Compound; Space group; Functional; Volume [Å³/atom]
rhombohedral BiUO4 (bismuth uranium oxide); No. 166; HSE06; 13.4
Ag2MnCO2F5; P-1; r²SCANh; 14.2